Calculated properties

interstitial oxygen in amorphous indium gallium zinc oxide (In:Ga:Zn = 1:4:1), at a site where it rests at charge 0 as a peroxide ion, with O bonded to Ga at 1.85 Å, and O bonded to Ga at 1.87 Å, Ga at 2.26 Å; DD-PBE0 (remark: a learned potential made the glass; not checked against measurements, and a related check on crystals missed; a single hole may be bound too weakly; one site in one model; includes a lasting rearrangement of the glass; a lower form of another sort isn't counted); effective electron–electron correlation energy U: -1.16 eV
O-O dimer formed by self-trapped holes (peroxide, defect charge +2) in an amorphous oxide with cation ratio In:Ga:Zn = 1:1:2, mean over sites at the top of the valence band; HSE06 (relaxed in HSE06) (remark: a learned potential made the glass; not checked against measurements, and a related check on crystals missed); effective electron–electron correlation energy U: -0.39 eV
single O$_2$ molecule in an interstitial position in amorphous InGaZnO$_4$ cooled from the melt at 270 K/ps, at a site beside a void where it rests at charge 0 as a triplet O2 molecule, with O bonded to no metal, and O bonded to In at 2.59 Å; r²SCAN (remark: a learned potential made the glass; not checked against measurements, and a related check on crystals missed; one site in one model; in a larger cell the conduction band may take its electrons); effective electron–electron correlation energy U: 0.91 eV
Si vacancy near the interface of SiO2 on Si(001) under 1.5% biaxial compression, 2.1 Å into the Si from interface 1, at a site bonded to 4 Si; r²SCAN (remark: one site in one model; not converged with the cell's size; the same calculation in HSE06 missed its lab check); effective correlation energy U (negative for negative-U behavior), charge state +1: 0.86 eV
Si dangling bond (three Si back bonds) near the interface of Al-doped HfO$_2$/SiO$_2$/Si(001), 0.7 Å into the Si from interface 1, the upper (001) face of Si against SiO2; TASK (remark: one site in one model; the same calculation in HSE06 failed its lab check); effective correlation energy U (negative for negative-U behavior), charge state 0: 0.98 eV
O-site N in amorphous In-Ga mixed oxide ([In]:[Ga] = 2:1), at an O site originally bonded to Ga at 1.90 Å, In at 2.03 Å, In at 2.18 Å; HISS (remark: a learned potential made the glass; not checked against measurements, and a related check on crystals missed; a single hole may be bound too weakly; one site in one model); effective electron–electron correlation energy U: 0.51 eV
interstitial O$_2$ in an amorphous In–Ga–Zn oxide with atomic ratio In:Ga:Zn = 10:1:1, at a site beside a void where it rests at charge 0 as a triplet O2 molecule, with O bonded to Zn at 2.32 Å, and O bonded to no metal; DD-PBE0 (remark: a learned potential made the glass; not checked against measurements, and a related check on crystals missed; one site in one model); effective electron–electron correlation energy U: 0.38 eV
interstitial H near the interface of amorphous SiO$_2$ on amorphous InGaZnO$_4$ (model 2), 1.5 Å into the amorphous SiO2 from interface 1, bonded to 1 O at charge +1, bonded to 1 O at charge -1; TASK (remark: one site in one model; includes a wider rearrangement of the stack; the H stays a proton, with its electrons on the stack's own atoms; its depth differs with its charge; the same calculation in HSE06 missed its lab check); effective correlation energy U (negative for negative-U behavior), charge state 0: -1.13 eV